First-principles data

Task: estimate the WC result for rhombohedral rubidium lanthanum selenide RbLaSe2 (space group R-3m, rhombohedral) (keeping the RbLaS2 lattice).
Answer: electron effective mass 0.53 electron masses

Task: estimate the MACE-MPA-0 (machine-learned potential) result for orthorhombic Nb11Ta intermetallic (space group Cmmm, orthorhombic) (pressure: 9 GPa).
Answer: volume 17 Å³ per atom

Q: What does PBEsol give for rhombohedral InNi4Ga3 intermetallic (space group R-3m, rhombohedral)?
A: The volume is 13 Å³ per atom.

Q: What does PBE0 give for C6Br4O6Ru2 (space group C2/m)?
A: The computed band gap is 4.3 eV.

Task: estimate the PET-OMAD-S (machine-learned potential) result for monoclinic Pd4Al3Ga3 intermetallic (space group Pc, monoclinic).
Answer: shear modulus (Hill average) 53.55 GPa, Young's modulus (Hill average) 140.7 GPa, energy relative to the P2/c order 9.122 meV/atom, Poisson's ratio (Hill average) 0.313, longitudinal speed of sound in a polycrystal 5.130 km/s and transverse speed of sound in a polycrystal 2.675 km/s

Task: estimate the PBEsol result for monoclinic Al3BGaP5 (space group Cm, monoclinic).
Answer: hole mass (harmonic mean over directions) 0.297 m_e

Task: estimate the OFR2 result for cubic IrRuZnGa intermetallic (space group F-43m, cubic) (-1% biaxial strain parallel to (110)).
Answer: density of states within about 0.2 eV of the Fermi level 0.922 states/eV per atom and mean Fermi velocity 4.362 10⁵ m/s

Task: estimate the r²SCAN result for tetragonal tungsten iron silicide WFe3Si2 (space group P4/mmm, tetragonal) (pressure: 12 GPa).
Answer: lattice constant a 2.685 Å, lattice constant c 8.875 Å, density 10.58 g/cm³, mean distance to the nearest neighbour 2.355 Å, shortest distance from W to its first shell of neighbours 2.596 Å and longest distance from W to its first shell of neighbours 2.685 Å

Task: estimate the PBEsol result for cubic Ca2O6SbY (space group Fm-3m, cubic).
Answer: computed smallest direct gap 3.364 eV

Task: estimate the HSE06 result for orthorhombic lanthanum yttrium oxide LaYO3 (space group Imma, orthorhombic) (+2% biaxial strain parallel to (100), zero out-of-plane strain).
Answer: computed smallest direct gap 4.957 eV, hole mass (harmonic mean over directions) 1.138 m_e, energy relative to the unstrained cell 12.57 meV/atom and mean in-plane stress, positive in tension 6.447 GPa

Q: What does PBEsol+DMFT give for monoclinic chromium telluride Cr7Te8 (space group C2/m, monoclinic)?
A: The largest lasting moment of a d shell in the paramagnet is 3.743 μB and the largest instantaneous moment of a d shell is 3.917 μB.

Task: estimate the PET-OMat-S (machine-learned potential) result for tetragonal Ni5In2Bi intermetallic (space group I4/mmm, tetragonal).
Answer: volume 15 Å³ per atom

Q: What does HSEsol give for C3H3BrN2O3 (space group P21/m) (+1% biaxial strain in the (100) plane)?
A: The computed band gap is 4.3 eV.

Task: estimate the r²SCAN result for tetragonal BiCa2Pb2SbSe (space group I4mm, tetragonal).
Answer: formation energy -0.7 eV per atom

Task: estimate the r²SCAN result for orthorhombic tungsten arsenide WAs2 (space group Cmc2_1, orthorhombic).
Answer: density of states within about 0.2 eV of the Fermi level 0.180 states/eV per atom and energy relative to the C2/m structure 51.47 meV/atom

Task: estimate the PBEsol result for monoclinic Ni3Pt2Ag intermetallic (space group Cm, monoclinic) (keeping the Ru3Pt2Ag lattice).
Answer: magnetic moment 0.4 μB per atom

Task: estimate the PBEsol result for rhombohedral silver samarium oxide AgSmO2 (space group R-3m, rhombohedral).
Answer: density 8.561 g/cm³, mean distance to the nearest neighbour 2.378 Å, lattice constant a 3.554 Å, lattice constant c 15.44 Å and mean distance from the Ag site to its 6 nearest neighbours 2.523 Å

Q: What does PBEsol give for tetragonal TiPtNiCd intermetallic (space group I-4m2, tetragonal)?
A: The density of states within about 0.2 eV of the Fermi level is 0.761 states/eV per atom and the mean Fermi velocity is 1.548 10⁵ m/s.

Task: estimate the PBEsol+D3(BJ) result for KNaSr2Cl6 (space group R3) (+0.75% uniaxial strain along [11-20]) (remark: doubtful).
Answer: hole mass (harmonic mean over directions) 1.775 m_e

Task: estimate the r²SCAN+D4 result for tetragonal CO2 (space group P4_2/mnm, tetragonal).
Answer: electron effective mass 0.71 electron masses

Q: What does EAM (force field) give for orthorhombic Ti6W5Al intermetallic (space group Immm, orthorhombic) (+3% [100] uniaxial strain)?
A: The volume is 17 Å³ per atom.

Q: What does r²SCAN+D3(BJ) give for Ta2SnS6 (space group C2/m)?
A: The volume is 22 Å³ per atom.

Task: estimate the PBEsol result for rhombohedral tin lead selenide SnPb4Se5 (space group R-3m, rhombohedral) (-1.2% [1-100] uniaxial strain).
Answer: volume 28 Å³ per atom

Q: What does HSE06 give for RaSb2O6 (space group P-31m)?
A: The electron effective mass is 0.38 electron masses.